Simulation summary

The 193Ir Mössbauer spectrum of LiIr(SO4)2 (C2/m) was studied in r²SCAN, where its isomer shift against Ir metal (Ir) equals -2.84 mm/s.
The 193Ir Mössbauer spectrum of GaIr<sub>2</sub>Ni (P4/mmm, no. 123) was studied in r²SCAN, where its isomer shift against Ir metal (Ir) equals -0.72 mm/s.
Within r²SCAN, the 193Ir Mössbauer spectrum of IrO<sub>6</sub>Rh<sub>2</sub> (Pnnm, no. 58) is found to have an isomer shift against Ir metal (Ir) of -0.22 mm/s.
Within r²SCAN, the 193Ir Mössbauer spectrum of MgNbIrZn (F-43m) is found to have an isomer shift against Ir metal (Ir) of 1.46 mm/s and a quadrupole splitting (Ir) of 0.00 mm/s.
The 193Ir Mössbauer spectrum of Ba<sub>2</sub>In<sub>4</sub>IrPd (Amm2, no. 38) was studied in r²SCAN, where its isomer shift against Ir metal (Ir) equals 0.05 mm/s.
The 193Ir Mössbauer spectrum of IrTi<sub>6</sub>Zn<sub>5</sub> (Cmmm, no. 65) was studied in r²SCAN, where its isomer shift against Ir metal (Ir) equals 2.09 mm/s.
The 193Ir Mössbauer spectrum of CaIrO<sub>6</sub>Pt (P-31c, no. 163) was studied in r²SCAN, where its isomer shift against Ir metal (Ir) equals 0.63 mm/s.
The 193Ir Mössbauer spectrum of CoIrRbS<sub>3</sub> (P2<sub>1</sub>/m, no. 11) was studied in r²SCAN, where its isomer shift against Ir metal (Ir) equals -0.83 mm/s.
Within r²SCAN, the 193Ir Mössbauer spectrum of IrNi (R-3m, no. 166) is found to have an isomer shift against Ir metal (Ir) of 0.70 mm/s.
Within r²SCAN, the 193Ir Mössbauer spectrum of Cu<sub>2</sub>IrSr (R-3m, no. 166) is found to have an isomer shift against Ir metal (Ir) of 0.73 mm/s.
The 193Ir Mössbauer spectrum of IrNb<sub>4</sub>Ta<sub>5</sub> (P4/mmm, no. 123) was studied in r²SCAN, where its isomer shift against Ir metal (Ir) equals 1.45 mm/s.
The 193Ir Mössbauer spectrum of ScMgIrPt (P4mm) was studied in r²SCAN, where its isomer shift against Ir metal (Ir) equals 0.43 mm/s.
The 193Ir Mössbauer spectrum of CaGeIr (Pnma, no. 62) was studied in r²SCAN, where its isomer shift against Ir metal (Ir) equals 0.04 mm/s.
Within r²SCAN, the 193Ir Mössbauer spectrum of AsIrO<sub>6</sub>Zn (P-31c, no. 163) is found to have an isomer shift against Ir metal (Ir) of -0.13 mm/s.
Within r²SCAN, the 193Ir Mössbauer spectrum of Ir<sub>2</sub>LaNi<sub>3</sub> (Cmmm, no. 65) is found to have an isomer shift against Ir metal (Ir) of 1.49 mm/s.
The 193Ir Mössbauer spectrum of Au<sub>2</sub>Ba<sub>8</sub>Ir (C2/m, no. 12) was studied in r²SCAN, where its isomer shift against Ir metal (Ir) equals 3.18 mm/s.
The 193Ir Mössbauer spectrum of BIr<sub>2</sub>MgRh (P4/mmm, no. 123) was studied in r²SCAN, where its isomer shift against Ir metal (Ir) equals -0.41 mm/s.
The 193Ir Mössbauer spectrum of In<sub>4</sub>Ir<sub>2</sub>Sc<sub>5</sub> (Pbam, no. 55) was studied in r²SCAN, where its isomer shift against Ir metal (Ir) equals 1.41 mm/s.
The 193Ir Mössbauer spectrum of CoIrSn<sub>4</sub> (P4/mmm, no. 123) was studied in r²SCAN, where its isomer shift against Ir metal (Ir) equals -0.15 mm/s.
The 193Ir Mössbauer spectrum of IrO<sub>4</sub>Rh (Cmmm, no. 65) was studied in r²SCAN, where its isomer shift against Ir metal (Ir) equals -0.41 mm/s.
Within r²SCAN, the 193Ir Mössbauer spectrum of Ir<sub>2</sub>La<sub>3</sub>Rh<sub>7</sub> (R-3m, no. 166) is found to have an isomer shift against Ir metal (Ir) of 0.76 mm/s.
Within r²SCAN, the 193Ir Mössbauer spectrum of BaIrNiO<sub>6</sub> (P312, no. 149) is found to have an isomer shift against Ir metal (Ir) of 0.92 mm/s.
The 193Ir Mössbauer spectrum of CrRh4IrGa2 (P4/mmm) was studied in r²SCAN, where its isomer shift against Ir metal (Ir) equals 0.02 mm/s.
Within r2SCAN+rVV10, the 193Ir Mössbauer spectrum of Cl<sub>6</sub>Cs<sub>2</sub>IrLi (P-3m1, no. 164) is found to have an isomer shift against Ir metal (Ir) of -2.02 mm/s.
Within r²SCAN, the 193Ir Mössbauer spectrum of AlCoGaIr (F-43m, no. 216) is found to have an isomer shift against Ir metal (Ir) of 0.11 mm/s.
The 193Ir Mössbauer spectrum of IrP<sub>2</sub>Zr<sub>6</sub> (P-62m, no. 189) was studied in r²SCAN, where its isomer shift against Ir metal (Ir) equals 2.88 mm/s.
The 193Ir Mössbauer spectrum of Ba<sub>6</sub>IrO<sub>2</sub> (C2/m, no. 12) was studied in r2SCAN+rVV10, where its isomer shift against Ir metal (Ir) equals 3.13 mm/s.
Within r²SCAN, the 193Ir Mössbauer spectrum of Al<sub>9</sub>BaIr (P6<sub>3</sub>/mmc, no. 194) is found to have an isomer shift against Ir metal (Ir) of 0.78 mm/s.
Within r²SCAN, the 193Ir Mössbauer spectrum of In<sub>8</sub>IrYb<sub>2</sub> (P4/mmm, no. 123) is found to have an isomer shift against Ir metal (Ir) of -0.67 mm/s.
Within r²SCAN, the 193Ir Mössbauer spectrum of CaIr<sub>2</sub>Zr<sub>2</sub> (I4/mmm, no. 139) is found to have an isomer shift against Ir metal (Ir) of 2.74 mm/s.
Within r²SCAN, the 193Ir Mössbauer spectrum of IrO<sub>6</sub>PdSr<sub>2</sub> (C2/m, no. 12) is found to have an isomer shift against Ir metal (Ir) of 0.68 mm/s.
Within r²SCAN, the 193Ir Mössbauer spectrum of Cu<sub>4</sub>IrZn (Cmmm, no. 65) is found to have an isomer shift against Ir metal (Ir) of -0.68 mm/s.